crystal & case & method & remark & Bader charge of the Al atom [e] & total Bader charge of the ligands [e] & outward displacement of the Al atom [Å] & length of the Al atom's shortest bond to the surface [Å] & number of the Al atom's remaining bonds to the surface \\
\hline
non-crystalline Al2O3 with 7.2 F atoms per square nanometre & top Al atom (originally bonded to 2 O and 2 F) carrying 3 Br (the surface has 3 F fewer), 1.11 nm^2 surface supercell & r2SCAN+rVV10 & a state may be metastable; one patch of a glass that a learned potential made; the surface is metastable, as it has a lower form & 2.44 & -2.39 & 2.07 & 1.76 & 1 \\